Computed values

Formula & System & Method & Remark & Result \\
\hline
Ba3Zr2O7 in the Ruddlesden-Popper structure & (001) film at -2% biaxial strain, space group Ccce, the ideal Ruddlesden-Popper cell's axes a ≤ b, single domain at 0 K and fixed strain & DFT-PBEsol & not checked against measurements & secant permittivity along the film normal between ±1 MV/cm 27.4; out-of-plane polarization change ΔP⊥ under an applied field of 1 MV/cm 2.34 μC cm⁻²; out-of-plane energy storage density at 1 MV/cm 1.16 J/cm³ \\
anatase TiO2 & (112) film at -2% biaxial strain, space group C2/c, the ideal anatase cell's axes a ≤ b, single domain at 0 K and fixed strain & r2SCAN+rVV10 with PBEsol's Born charges and ε∞ & this method missed its lab check & secant permittivity along the film normal between ±1 MV/cm 54.6; out-of-plane polarization change ΔP⊥ under an applied field of 1 MV/cm 4.75 μC cm⁻²; out-of-plane energy storage density at 1 MV/cm 2.37 J/cm³ \\
rutile TiO2 codoped with 2 In_Ti and 2 Cl_O per 8 f.u. & lowest arrangement found, stress-free, space group Imma, the ideal rutile cell's axes a ≤ b, single domain at 0 K and fixed strain & r2SCAN+rVV10 with PBEsol's Born charges and ε∞ & this method missed its lab check; undoped rutile TiO2 comes out much too soft & b-axis large-signal dielectric constant κ for a ±1 MV/cm field swing 106; b-axis polarisation at 1 MV/cm relative to zero field 9.27 μC cm⁻²; dielectric energy density at an applied field of 1 MV/cm in the b direction 4.12 J/cm³ \\
perovskite SrTiO3 & (110) film clamped to the lattice of CaRuO3, space group Imm2, pseudocubic axes a ≤ b, single domain at 0 K and fixed strain & DFT-PBEsol & the same calculation in r2SCAN+rVV10 missed its lab check; functionals disagree on whether it's polar; seems to include a switch that may be irreversible; the cell is polar, so this may be a frozen ferroelectric's response; omits the quantum motion that keeps real SrTiO3 non-polar & secant permittivity along the film normal between ±1 MV/cm 268; induced polarization along the film normal at E = 1 MV/cm (stiffer bias polarity) 11.82 μC cm⁻²; ESD (1 MV/cm, field normal to film, stiffer sense) 4.70 J/cm³ \\
rutile TiO2 & (100) film clamped to the lattice of RuO2, space group Pnn2, the ideal rutile cell's axes, single domain at 0 K and fixed strain & r2SCAN+rVV10 with PBEsol's Born charges and ε∞ & this method missed its lab check; the cell is polar, so this may be a frozen ferroelectric's response; undoped rutile TiO2 comes out much too soft & secant permittivity along the film normal between ±1 MV/cm 128; out-of-plane polarization change ΔP⊥ under an applied field of 1 MV/cm 11.25 μC cm⁻²; out-of-plane energy storage density at 1 MV/cm 5.70 J/cm³ \\
periodic (100) heterostructure of rutile-structured TiO2 and ZrO2 & 1 and 3 cation planes in turn, stress-free, space group P2, the ideal rutile cell's axes, single domain at 0 K and fixed strain & r2SCAN+rVV10 with PBEsol's Born charges and ε∞ & this method missed its lab check; the cell is polar, so this may be a frozen ferroelectric's response; undoped rutile TiO2 comes out much too soft & secant permittivity along the layer normal between ±1 MV/cm 36.4; change in cross-plane polarization from 0 to 1 MV/cm 3.13 μC cm⁻²; stored energy density at an out-of-plane field of 1 MV/cm 1.55 J/cm³ \\
(Mg, W) co-doped rutile TiO2 with 1 Mg and 1 W on Ti sites in 8 formula units & lowest-energy ordering found, stress-free lattice, symmetry P1, ideal rutile axes chosen so that a ≤ b, single domain, mechanically clamped response at 0 K & DFT-PBEsol & the same calculation in r2SCAN+rVV10 missed its lab check; seems to include a switch that may be irreversible; the cell is polar, so this may be a frozen ferroelectric's response; undoped rutile TiO2 comes out much too soft & b-axis large-signal dielectric constant κ for a ±1 MV/cm field swing 146; P_ind along b (E = 1 MV/cm, stiffer sense) 9.60 μC cm⁻²; energy storage density at 1 MV/cm along b, in the stiffer direction 4.91 J/cm³; P(1 MV/cm) − P(0) along the softer sense of b 16.08 μC cm⁻²; stored energy density ∫E dP from 0 to 1 MV/cm along b, on the softer side of the P–E curve 4.40 J/cm³ \\
perovskite SrTiO3 with 2 La for Sr and 1 Sr vacancy in 4 formula units & lowest arrangement found, stress-free, space group Amm2, pseudocubic axes a ≤ b ≤ c, single domain at 0 K and fixed strain & DFT-PBEsol & the same calculation in r2SCAN+rVV10 missed its lab check; the cell is polar, so this may be a frozen ferroelectric's response; omits the quantum motion that keeps real SrTiO3 non-polar & εr along a between E = −1 and +1 MV/cm 192; electric-field-induced polarisation in the a direction at 1 MV/cm 16.88 μC cm⁻²; a-axis stored energy density U at 1 MV/cm 6.61 J/cm³ \\
anatase TiO2 with 1 P for Ti and 1 N for O in 8 formula units & lowest arrangement found, stress-free, space group P1, the ideal anatase cell's axes a ≤ b, single domain at 0 K and fixed strain & DFT-PBEsol & the same calculation in r2SCAN+rVV10 missed its lab check; the field probably drives it into or near another form; the cell is polar, so this may be a frozen ferroelectric's response & b-axis large-signal dielectric constant κ for a ±1 MV/cm field swing 68.0; P_ind along b (E = 1 MV/cm, stiffer sense) 3.85 μC cm⁻²; energy storage density at 1 MV/cm along b, in the stiffer direction 1.84 J/cm³; P(1 MV/cm) − P(0) along the softer sense of b 8.02 μC cm⁻²; stored energy density ∫E dP from 0 to 1 MV/cm along b, on the softer side of the P–E curve 4.54 J/cm³ \\
rutile TiO2 with 4 Al for Ti and 2 O vacancies in 12 formula units & one quasi-random cell, stress-free, space group Pm, the ideal rutile cell's axes a ≤ b, single domain at 0 K and fixed strain & DFT-PBEsol & the same calculation in r2SCAN+rVV10 missed its lab check; undoped rutile TiO2 comes out much too soft & b-axis large-signal dielectric constant κ for a ±1 MV/cm field swing 43.0; P_ind along b (E = 1 MV/cm, stiffer sense) 3.65 μC cm⁻²; energy storage density at 1 MV/cm along b, in the stiffer direction 1.77 J/cm³; P(1 MV/cm) − P(0) along the softer sense of b 3.78 μC cm⁻²; stored energy density ∫E dP from 0 to 1 MV/cm along b, on the softer side of the P–E curve 1.85 J/cm³ \\
perovskite SrTiO3 with 1 Sr replaced by La and 1 Ti by Al in a supercell of 4 formula units & lowest arrangement found, (110) film at -2% biaxial strain, space group Pm, pseudocubic axes a ≤ b, single domain at 0 K and fixed strain & DFT (LDA) & the same calculation in r2SCAN+rVV10 missed its lab check; for one orientation of the dopants; the cell is polar, so this may be a frozen ferroelectric's response; omits the quantum motion that keeps real SrTiO3 non-polar & secant permittivity along the film normal between ±1 MV/cm 59.7; induced polarization along the film normal at E = 1 MV/cm (stiffer bias polarity) 5.19 μC cm⁻²; ESD (1 MV/cm, field normal to film, stiffer sense) 2.54 J/cm³ \\
perovskite-phase SrTiO3 with Zr occupying 1 of the Ti sites in 4 formula units & monodomain (001) film commensurately strained to LaNiO3, P4 phase, a ≤ b in pseudocubic notation, fixed-strain conditions at 0 K & r2SCAN+rVV10 with PBEsol's Born charges and ε∞ & this method missed its lab check; for one orientation of the dopants; the cell is polar, so this may be a frozen ferroelectric's response; omits the quantum motion that keeps real SrTiO3 non-polar & secant permittivity along the film normal between ±1 MV/cm 41.6; induced polarization along the film normal at E = 1 MV/cm (stiffer bias polarity) 3.40 μC cm⁻²; ESD (1 MV/cm, field normal to film, stiffer sense) 1.65 J/cm³ \\
anatase TiO2:Sc (2 Sc replacing Ti, 1 O vacancy, 16-formula-unit cell) & lowest arrangement found, stress-free, space group Pm, the ideal anatase cell's axes a ≤ b, single domain at 0 K and fixed strain & r2SCAN+rVV10 with PBEsol's Born charges and ε∞ & this method missed its lab check & b-axis large-signal dielectric constant κ for a ±1 MV/cm field swing 53.7; P_ind along b (E = 1 MV/cm, stiffer sense) 4.55 μC cm⁻²; energy storage density at 1 MV/cm along b, in the stiffer direction 2.22 J/cm³; P(1 MV/cm) − P(0) along the softer sense of b 4.79 μC cm⁻²; stored energy density ∫E dP from 0 to 1 MV/cm along b, on the softer side of the P–E curve 2.35 J/cm³ \\
rutile polymorph of TiO2 & epitaxial (111) film fully strained on an IrO2 substrate, monoclinic Cm, parent rutile axes a ≤ b, monodomain, 0 K, strain held fixed & DFT-PBEsol & the same calculation in r2SCAN+rVV10 missed its lab check; functionals disagree on whether it's polar; the cell is polar, so this may be a frozen ferroelectric's response; its symmetry isn't settled; undoped rutile TiO2 comes out much too soft & secant permittivity along the film normal between ±1 MV/cm 246; induced polarization along the film normal at E = 1 MV/cm (stiffer bias polarity) 20.34 μC cm⁻²; ESD (1 MV/cm, field normal to film, stiffer sense) 8.71 J/cm³ \\
anatase TiO2 & (001) film clamped to the lattice of CaRuO3, space group I41/amd, the ideal anatase cell's axes a ≤ b, single domain at 0 K and fixed strain & DFT-PBEsol & the same calculation in r2SCAN+rVV10 missed its lab check & secant permittivity along the film normal between ±1 MV/cm 29.1; out-of-plane polarization change ΔP⊥ under an applied field of 1 MV/cm 2.49 μC cm⁻²; out-of-plane energy storage density at 1 MV/cm 1.25 J/cm³ \\
Sr4Ti3O10 in the Ruddlesden-Popper structure & (001) film at -3% biaxial strain, space group Cmce, the ideal Ruddlesden-Popper cell's axes a ≤ b, single domain at 0 K and fixed strain & DFT-PBEsol & the same calculation in r2SCAN+rVV10 missed its lab check; the Ruddlesden-Popper cell can't hold tilts that may lower it & secant permittivity along the film normal between ±1 MV/cm 66.1; out-of-plane polarization change ΔP⊥ under an applied field of 1 MV/cm 5.76 μC cm⁻²; out-of-plane energy storage density at 1 MV/cm 2.83 J/cm³ \\